Within LDA, a two-dimensional (2D) nanosheet of Mo2S3Se (No. 8) (2 layers) (remark: doubtful) is found to have an electron affinity χ of 4.23 eV. Within PBE, neutral In_Ga in a sheet of InGaSe2 (32-atom cell) is found to have an electron affinity χ of 4.31 eV. Within r2SCAN, a sheet of Si2AsP is found to have an electron affinity χ of 3.82 eV. The (001) surface of GeSiO4 (P21) (21.4 Å film) was studied in PBE+D3(BJ), where its electron affinity χ equals 5.52 eV. Within PBEsol, the (001) surface of InTaS2Se2 (No. 14) (9.5 Å film) is found to have an electron affinity χ of 4.66 eV. Within HSE03, the (11-20) surface of InAlAsSb (No. 160) (4.4 Å film) is found to have an electron affinity χ of 3.51 eV. Within HSE06@PBE, the (100) surface of Cd3SSe2 (No. 119) (8.6 Å film) is found to have an electron affinity χ of 4.14 eV. Within r2SCAN, the (010) surface of GaAl2P3 (No. 44) (5.8 Å film) is found to have an electron affinity χ of 4.97 eV. Within LDA, the (11-20) surface of In2PAs (No. 160) (8.6 Å film) is found to have an electron affinity χ of 4.23 eV. Within r2SCAN+rVV10, a sheet of HfZrS4 (C2/m) (1 layer) is found to have an electron affinity χ of 5.22 eV. The (001) surface of orthorhombic CaSnO3 (5.6 Å film) was studied in PBE, where its electron affinity χ equals 3.48 eV. Within PBEsol, the (100) surface of YSc4N5 (No. 12) (9.3 Å film) is found to have an electron affinity χ of 3.21 eV. Within PBEsol, the (001) surface of rutile-type CaBr2 (P42/mnm) (11.0 Å film) is found to have an electron affinity χ of 1.68 eV. Within PBE, the (11-20) surface of Sn2SiGe3 (No. 156) (6.4 Å film, hydrogen-capped) is found to have an electron affinity χ of 3.65 eV. Within HSE06, a sheet of PbO is found to have an electron affinity χ of 1.77 eV. A two-dimensional (2D) nanosheet of Sn3SSe3Te2 was studied in rSCAN (remark: doubtful), where its electron affinity χ equals 5.59 eV.